First-principles data

* Fe3Co4Ni in Amm2, orthorhombic: LDA density of states within about 0.2 eV of the Fermi level 1.108 states/eV per atom, spin polarisation near the Fermi level -41.37 %, largest spin moment on one atom 2.350 μB